Computed values

## Al2PAs (R3m)
GW (G₀W₀@PBE) results
calculated E_gap: 2.08 eV

## SeZn (#225)
GGA-PBE results
N(E) within ~0.2 eV of EF: 0.272 states/eV per atom
average Fermi velocity: 5.028 10⁵ m/s

## FeO3Sb (#161)
MACE-MPA-0 (machine-learned potential) results
remark: without LO-TO splitting
top zone-centre optical mode: 664 cm-1

## CdSb2Sn (#156), uniaxial strain ∥ [0001]: +3%
PW91 results
N(E) within ~0.2 eV of EF: 0.294 states/eV per atom